When SrAl<sub>2</sub>HfO<sub>6</sub> [P4/mmm] is calculated with GW (G₀W₀@PBE), the calculated band gap is 3.63 eV.

When Cd2SSe [R3m] (+2% biaxial strain in the (0001) plane) is calculated with HSE06@PBE, the calculated band gap is 1.54 eV.

When ordered Cd<sub>0.5</sub>Zn<sub>0.5</sub>BrI [Pmm2] is calculated with HSE06@PBE, the calculated band gap is 2.87 eV.

We ran HSE06@PBE on ordered MgSn<sub>0.5</sub>Si<sub>0.5</sub>N<sub>2</sub> [I-4] (+1.5% uniaxial strain along [100]) and found that its calculated band gap is 3.48 eV.

We ran HSEsol on SnZnO2 [P4mm] (at 3 GPa) and found that its calculated band gap is 1.64 eV.

When La2Ni4Zn3Ge3 [P6/mmm] is calculated with DFT (PBE), the calculated band gap is 0.00 eV.

When GeSi2N4 [P21/m] (-0.8% biaxial strain in the (001) plane) is calculated with DFT (PBEsol), the calculated band gap is 3.40 eV.

We ran HSE06 hybrid DFT on Ti<sub>4</sub>PdPt<sub>3</sub>Sn<sub>4</sub> [P-43m] and found that its calculated band gap is 1.09 eV.